Calculated properties

When ZrTiS4 [P2/m] (-3% biaxial strain in the (100) plane) is calculated with HSE06+D3, the theoretical minimum direct band gap is 0.838 eV, the ΔE vs. the undeformed cell is 23.11 meV per atom and the mean in-plane stress (negative in compression) is -5.790 GPa.